First-principles data

## adsorbate-free Mo (110) facet, surface Mo atom (bonded to 10 Mo, and to Mo and Cl of the adsorbate; level with the adsorbate-free surface's top heavy atom; one of 3 alike) beside the adsorbed product of the step MoCl5 → MoCl4* + Cl*, surface concentration Γ = 0.89 nm⁻²
PBEsol ΔSCF on r2SCAN+rVV10 geometries results
remark: its lab check passed, but had no case like this; the product may have lower forms
Mo 3d5/2 core-electron binding energy (CEBE) from E<sub>F</sub> on a scale anchored to one measured line: 227.71 eV
Mo 3d5/2 BE shift from the substrate signal: -0.19 eV

## Ir(111), with a quarter layer of O in fcc hollows (2×2), Mo atom (bonded to 6 F, and to O of the surface) of intact adsorbed MoF6, coverage 0.98 per nm²
r2SCAN ΔSCF on r2SCAN+rVV10 geometries results
remark: its lab check passed, but had no case like this; partly dissociated, with a bond stretched by over 18%; its calibration, in a metal, may not carry over; a bond of the surface opens; less sure for a transition metal in a compound
Mo 3d5/2 core-electron binding energy (CEBE) from E<sub>F</sub> on a scale anchored to one measured line: 231.76 eV

## bare, unpassivated (100) TiN, Mo atom (in F5Mo; bonded to 5 F, and to N of the surface) of the adsorbed product of the step MoF6 → MoF5* + F*, surface concentration Γ = 0.86 nm⁻²
r2SCAN ΔSCF on r2SCAN+rVV10 geometries results
remark: its lab check passed, but had no case like this; the program warned about the relaxation's electronic state; may be in another magnetic state; its calibration, in a metal, may not carry over; the product may have lower forms; less sure for a transition metal in a compound
Mo 3d5/2 core-electron binding energy (CEBE) from E<sub>F</sub> on a scale anchored to one measured line: 228.56 eV

## gaseous bis(tert-butylimido)bis(dimethylamido)molybdenum (Mo(NtBu)2(NMe2)2), Mo atom (bonded to 4 N), isolated molecule
RPBE ΔSCF on r2SCAN+rVV10 geometries results
remark: its lab check passed, but lacked some of these elements; its calibration, in a metal, may not carry over; less sure for a transition metal in a compound
E<sub>B</sub>(Mo 3d5/2) (E<sub>vac</sub> = 0, calibrated to one experimental line): 234.87 eV

## α-cristobalite SiO<sub>2</sub>(101) surface with 4.9 single silanol groups per nm², Mo atom (in C12H31MoN4; bonded to 4 N, and to O of the surface) of the adsorbed product of the step O-H* + Mo(NtBu)2(NMe2)2 → O-Mo(NtBu)(NHtBu)(NMe2)2*, surface concentration Γ = 0.61 nm⁻²
PBEsol ΔSCF on r2SCAN+rVV10 geometries results
remark: its lab check passed, but had no case like this; its calibration, in a metal, may not carry over; the product may have lower forms; functionals disagree widely; less sure for a transition metal in a compound
Mo 3d5/2 binding energy (referenced to the vacuum level of the adsorbate-free surface, calibrated to one measured line): 235.92 eV

## amorphous Al2O3 between Mo(110) electrodes with 6.2 more O per nm², Mo atom (bonded to 1 O at 2.08 Å and 8 Mo at 2.56 to 3.20 Å; in the electrode's outer plane) in a stack
r2SCAN ΔSCF results
remark: atoms' shifts narrowly missed their lab check; one small model of the interface; the stack has a lower, rebuilt form
BE(Mo 3d5/2) from the Fermi level after calibration against a single measured line: 228.07 eV
Mo 3d CLS vs. mean BE inside the electrode: 0.00 eV

## adsorbate-free Cu (111) facet, Mo atom (in ClMoO2; bonded to 2 O and Cl, and to Cu of the surface) of the adsorbed product of the step MoO2Cl2 → MoO2Cl* + Cl*, surface concentration Γ = 1.14 nm⁻²
RPBE ΔSCF on r2SCAN+rVV10 geometries results
remark: its lab check passed, but had no case like this; its calibration, in a metal, may not carry over; the product may have lower forms; less sure for a transition metal in a compound
Mo 3d5/2 core-electron binding energy (CEBE) from E<sub>F</sub> on a scale anchored to one measured line: 229.39 eV

## bare monoclinic ZrO2(-111), Mo atom (in ClMoO2; bonded to 2 O and Cl, and to 2 O of the surface) of the adsorbed product of the step MoO2Cl2 → MoO2Cl* + Cl*, coverage 0.75 per nm²
r2SCAN ΔSCF on r2SCAN+rVV10 geometries results
remark: its lab check passed, but had no case like this; its calibration, in a metal, may not carry over; the product may have lower forms; less sure, as electrons probably drifted into a level that the hole pulls down; functionals disagree widely; less sure for a transition metal in a compound
Mo 3d5/2 binding energy (referenced to the vacuum level of the adsorbate-free surface, calibrated to one measured line): 237.97 eV